Computed values

[PBE0] AgInSO (P2/m) (remark: doubtful: the cell and its end members may not have kept one structure): energy of mixing from AgInO2 and AgInS2 in the R-3m structure = 121.9 meV/atom
[r²SCAN] Ag2In2SO3 (Pm) (remark: doubtful: the cell and its end members may not have kept one structure): energy of mixing from AgInO2 and AgInS2 in the R-3m structure = 89.56 meV/atom